Calculated properties

[PBEsol] dolomite-type SrMgC2O6, biaxially strained by +1% in the (0001) plane: volume = 12 Å³/atom
[v2-sregTM] Ti2RhPtGa2 (P-6m2, hexagonal), biaxially strained by +2.4% in the (0001) plane: calculated band gap = 0.0 eV
[PBEsol] Lu4Se3O4 (Amm2): formation energy = -2.8 eV/atom
[MACE-MPA-0 (machine-learned potential)] WFe3 (Pm-3m, cubic) (remark: without LO-TO splitting): highest zone-center phonon = 191 cm-1
[PBEsol] NiPtSn2 (P-3m1, trigonal): volume = 18 Å³/atom
[HSE06] GaSbNP (P3m1, trigonal): bulk modulus = 66 GPa
[HSE06] TaIrCoAl (R3m, rhombohedral): volume = 14 Å³/atom
[HSE06] NiAg3In2 (P-3m1, trigonal): lowest optical phonon at the zone centre (negative if imaginary) = 48.99 cm⁻¹
[HSE06] Mg3ZnO4 (Imm2, orthorhombic), external pressure of 8 GPa: calculated band gap = 4.4 eV
[LDA] Cs4Au2SbP (Amm2, orthorhombic): volume = 35 Å³/atom
[BEEF-vdW] CdSnBr6 (R-3) (remark: without LO-TO splitting): highest zone-center phonon = 172 cm-1
[r2SCAN] AgZn2AlSe4 (I-42m, tetragonal): density = 5.101 g/cm³, mean distance to the nearest neighbour = 2.443 Å, lattice constant a = 5.812 Å, lattice constant c = 11.21 Å, mean distance from the Zn site to its 4 nearest neighbours = 2.469 Å
[vdW-DF-C09] Ta3W2Cu (P4/mmm): volume = 16 Å³/atom
[MACE-MPA-0 (machine-learned potential)] RbLiO6 (C2/m) (remark: doubtful: it relaxed to a cell whose proportions differ from the given one's by over 8%): lowest optical phonon at the zone centre (negative if imaginary) = -63.89 cm⁻¹
[r2SCAN-L] Zr3Ti3Te4 (Amm2, orthorhombic), uniaxial [100] strain of +1%: calculated band gap = 0.0 eV
[r2SCAN+SOC] HfTiAu (P4/nmm, tetragonal): volume = 18 Å³/atom
[WC] Pb2Sn2SSe3 (Pmm2, orthorhombic), uniaxial [010] strain of -0.75%: energy relative to the unstrained cell = 0.678 meV/atom, uniaxial stress, positive in tension = -1.119 GPa
[BEEF-vdW] SrIrFeGe2 (I-4m2, tetragonal): magnetic moment = 0.2 μB/atom
[r2SCAN+D3(BJ)-ATM] SnC (P3m1, trigonal): calculated band gap = 1.0 eV
[CAM-B3LYP] Cd5ZnSe2S2Te2 (Cm): volume = 29 Å³/atom
[r2SCAN+D4] In5As2Sb3 (Imm2, orthorhombic), -4.5% (001) biaxial strain, out-of-plane dimension fixed: energy relative to the unstrained cell = 50.08 meV/atom, mean in-plane stress, positive in tension = -6.160 GPa
[PET-OMat-S (machine-learned potential)] AgNi2InSb (P3m1, trigonal): elastic constant C44 = 42.01 GPa, Poisson's ratio (Hill average) = 0.329, longitudinal speed of sound in a polycrystal = 4.195 km/s, transverse speed of sound in a polycrystal = 2.120 km/s, elastic Debye temperature = 272.7 K
[HSE06+D3(BJ)] Cd6TeS5 (Cm, monoclinic): calculated smallest direct gap = 1.518 eV, hole mass (harmonic mean over directions) = 0.435 m_e, shear modulus (Hill average) = 11.75 GPa, Young's modulus (Hill average) = 31.52 GPa, Poisson's ratio (Hill average) = 0.341
[r2SCAN] Sc2InAlN4 (P2/m): shear modulus (Hill average) = 133.7 GPa, Young's modulus (Hill average) = 332.6 GPa, Poisson's ratio (Hill average) = 0.243, longitudinal speed of sound in a polycrystal = 8.532 km/s, transverse speed of sound in a polycrystal = 4.968 km/s